{"compound": "K₂Li₂SnTe₄", "space_group": "Fmm2, #42", "method": "r2SCAN+rVV10", "m*h,b [m_0]": 0.40, "hole effective mass along a [m_0]": 1.4, "hole mass parallel to the c-axis [m_0]": 1.5}